Computed values

amorphous SiO2 with 4.1 Si-CH3 per nm², band of the symmetric Si-C stretch of CH3 bonded to Si (one mode per cell), 1.5 nm² cell; PBEsol (remark: such values missed their lab check in r2SCAN+rVV10; one small patch, and a learned potential made the glass; less sure, as it couples to atoms that were held); harmonic wavenumber 677 cm^-1